Simulation summary

Q: What does r²SCAN+rVV10 give for CNb$_{2}$Sn$_{3}$ in P$\bar{3}$m1?
A: The G-modulus is 20 GPa and the elastic modulus is 56 GPa.

Q: What does r2SCAN meta-GGA give for BInPd$_{8}$ in P3m1?
A: The G-modulus is 49 GPa and the elastic modulus is 135 GPa.

Task: estimate the r2SCAN meta-GGA result for ordered RhIn$_{0.5}$Ga$_{0.5}$ in Fm$\bar{3}$m.
Answer: G-modulus 34 GPa and elastic modulus 96 GPa

Q: What does r2SCAN meta-GGA give for Co$_{3}$Fe$_{2}$GaNiSi in Pmn2$_{1}$?
A: The G-modulus is 95 GPa and the elastic modulus is 245 GPa.

Task: estimate the r²SCAN+U+rVV10 result for CFeO$_{6}$TeTl in P1.
Answer: G-modulus 14 GPa and elastic modulus 37 GPa

Q: What does r2SCAN meta-GGA give for Lu8Nb8O31 in P1?
A: The G-modulus is 66 GPa and the elastic modulus is 175 GPa.

Task: estimate the DFT (PBEsol) result for CsO$_{5}$Sc$_{3}$ in Pmmm.
Answer: G-modulus 40 GPa and elastic modulus 104 GPa

Task: estimate the r²SCAN+rVV10 result for Zn6As3Br2Cl in Pbam.
Answer: G-modulus 19 GPa and elastic modulus 48 GPa